Calculated properties

## orthorhombic rhodium germanide(001) slab, thickness t = 12.9 Å
LDA results
work function: 4.82 eV

## cubic Ag-Ga compound AgGa7 (space group Fm-3m), neutral Ga self-interstitial (Ga_i), simulation box of 32 atoms
r²SCAN results
density of states within about 0.4 eV of the Fermi level: 0.355 states/eV per atom